Simulation summary

compound & system & method & remark & Zn 2p3/2 chemical shift referenced to the substrate's own Zn 2p3/2 line [eV] & Zn 2p3/2 initial-state shift vs. the substrate line [eV] \\
\hline
hydroxylated w-ZnO(0001) with a bridging OH coverage of 5.6 nm⁻² & surface Zn atom (bonded to 3 O, and to Cl of the adsorbate; 1.4 Å below the adsorbate-free surface's top heavy atom; Zn-O 1.92 to 1.96 Å, Zn-adsorbate Cl 2.41 Å) beside intact adsorbed HfCl4, coverage 0.92 per nm² & r²SCAN ΔSCF on r²SCAN+rVV10 geometries & its lab check passed, but had no case like this; the slab has an unscreened polarization field; the slab's own field lowers the top's lines by roughly 0.2 eV against the substrate's; a bond of the surface opens & 0.43 & 0.41 \\